First-principles data

| Formula | System | Theory | Si-Ge Wiberg bond order (bond to the leaving group) | Intrinsic atomic orbital charge on the central Si [e] | Intrinsic atomic orbital charge on the leaving Ge [e] |
|---|---|---|---|---|---|
| second transition state (TS2) in the mechanism by which HF cleaves the Si–Ge bond of Si(GeH₃)(OH)₂-GeH₃ (a cluster representing SiGe) in water | 2 further explicit waters, etchant at 1 mol/L, associative path; at this point: Si-Ge breaks | ωB97M-V/SMD//B3LYP-D4 | 0.20 | 1.52 | -0.37 |